DFT results

Q: What does AM05 give for a (010) slab of SnHfS4 (Pc, no. 7) (thickness t = 18.9 Å)?
A: The E_vac − E_CBM is 5.38 eV.